Crystal & Symmetry & System & Functional & Remark & Result \\
\hline
ZnInGaO$_{4}$ & R3m, rhombohedral & Cr-for-Zn substitution, ordered model, charge +2, 2 unpaired electrons, no free-carrier scattering, 1e20 defects/cm³ & HSE06 (partly with r²SCAN force constants) + T-matrix and Boltzmann transport & the same calculation in r2SCAN missed its lab check on dopants that give free carriers; the defect's scattering is probably a little low; leaves out scattering by the defect's spin or reorientation; the real, disordered material conducts heat much less well & average phonon-defect scattering rate at 0.5 THz 0.019 ns⁻¹; average phonon-defect scattering rate at 1 THz 0.44 ns⁻¹; average phonon-defect scattering rate at 1.5 THz 3.8 ns⁻¹ \\
β-SiC & - & Pb-for-C substitution, charge +3, 3 unpaired electrons, no free-carrier scattering, 1e20 defects/cm³ & r²SCAN + T-matrix and Boltzmann transport & this method missed its lab check on dopants that give free carriers; the defect's scattering is probably a little low; leaves out scattering by the defect's spin or reorientation & average phonon-defect scattering rate at 2 THz 25 ns⁻¹; average phonon-defect scattering rate at 3 THz 140 ns⁻¹; average phonon-defect scattering rate at 4 THz 32 ns⁻¹; average phonon-defect scattering rate at 6 THz 44 ns⁻¹; average phonon-defect scattering rate at 8 THz 150 ns⁻¹; average phonon-defect scattering rate at 12 THz 160 ns⁻¹ \\
ZnSe & - & Fe interstitial defect, charge +1, 3 unpaired electrons, no free-carrier scattering, 1e20 defects/cm³ & r²SCAN + T-matrix and Boltzmann transport & this method missed its lab check on dopants that give free carriers; the defect's scattering is probably a little low; leaves out scattering by the defect's spin or reorientation & average phonon-defect scattering rate at 0.5 THz 0.080 ns⁻¹; average phonon-defect scattering rate at 1 THz 2.8 ns⁻¹; average phonon-defect scattering rate at 1.5 THz 55 ns⁻¹; average phonon-defect scattering rate at 2 THz 51 ns⁻¹; average phonon-defect scattering rate at 3 THz 54 ns⁻¹ \\
zinc-blende Ge$_{0.5}$Si$_{0.5}$ & F$\bar{4}$3m, cubic & Ir-for-Si substitution, ordered model, charge +1, no free-carrier scattering, 1e20 defects/cm³ & r²SCAN + T-matrix and Boltzmann transport & this method missed its lab check on dopants that give free carriers; the real, disordered material conducts heat much less well & average phonon-defect scattering rate at 0.5 THz 0.061 ns⁻¹; average phonon-defect scattering rate at 1 THz 1.3 ns⁻¹; average phonon-defect scattering rate at 1.5 THz 16 ns⁻¹; average phonon-defect scattering rate at 2 THz 240 ns⁻¹; average phonon-defect scattering rate at 3 THz 60 ns⁻¹; average phonon-defect scattering rate at 4 THz 58 ns⁻¹ \\
bixbyite In$_{2}$O$_{3}$ & - & C interstitial defect, charge +4, no free-carrier scattering, 1e20 defects/cm³ & r²SCAN + T-matrix and Boltzmann transport & this method missed its lab check on dopants that give free carriers; the defect's scattering is probably a little low & average phonon-defect scattering rate at 0.5 THz 0.32 ns⁻¹; average phonon-defect scattering rate at 1 THz 6.0 ns⁻¹; average phonon-defect scattering rate at 1.5 THz 41 ns⁻¹; average phonon-defect scattering rate at 2 THz 140 ns⁻¹; average phonon-defect scattering rate at 3 THz 170 ns⁻¹; average phonon-defect scattering rate at 4 THz 150 ns⁻¹ \\
baddeleyite-type HfO$_{2}$ & - & As-for-O substitution, threefold O site, charge +5, As relaxed off the site, like an interstitial beside a vacancy, no free-carrier scattering, 1e20 defects/cm³ & PBEsol (partly with r²SCAN force constants) + T-matrix and Boltzmann transport & the same calculation in r2SCAN missed its lab check on dopants that give free carriers; the defect's scattering is probably a little low; the host's anharmonic force constants fit less well than usual & average phonon-defect scattering rate at 1.5 THz 27 ns⁻¹; average phonon-defect scattering rate at 2 THz 98 ns⁻¹; average phonon-defect scattering rate at 3 THz 140 ns⁻¹; average phonon-defect scattering rate at 4 THz 160 ns⁻¹; average phonon-defect scattering rate at 6 THz 190 ns⁻¹; average phonon-defect scattering rate at 8 THz 190 ns⁻¹ \\
α-Ga$_{2}$O$_{3}$ & - & Zn interstitial defect, charge +2, no free-carrier scattering, 1e20 defects/cm³ & HSE06 (partly with r²SCAN force constants) + T-matrix and Boltzmann transport & the same calculation in r2SCAN missed its lab check on dopants that give free carriers; the defect's scattering is probably a little low & average phonon-defect scattering rate at 1.5 THz 5.8 ns⁻¹; average phonon-defect scattering rate at 2 THz 21 ns⁻¹; average phonon-defect scattering rate at 3 THz 200 ns⁻¹; average phonon-defect scattering rate at 4 THz 140 ns⁻¹; average phonon-defect scattering rate at 6 THz 120 ns⁻¹; average phonon-defect scattering rate at 8 THz 180 ns⁻¹ \\
MgO & Fm-3m & interstitial Fe, charge +3, 5 unpaired electrons, no free-carrier scattering, 1e20 defects/cm³ & HSE06 (partly with r²SCAN force constants) + T-matrix and Boltzmann transport & the same calculation in r2SCAN missed its lab check on dopants that give free carriers; the defect's scattering is probably a little low; leaves out scattering by the defect's spin or reorientation & average phonon-defect scattering rate at 2 THz 510 ns⁻¹; average phonon-defect scattering rate at 3 THz 1100 ns⁻¹; average phonon-defect scattering rate at 4 THz 380 ns⁻¹; average phonon-defect scattering rate at 6 THz 310 ns⁻¹; average phonon-defect scattering rate at 8 THz 280 ns⁻¹; average phonon-defect scattering rate at 12 THz 350 ns⁻¹ \\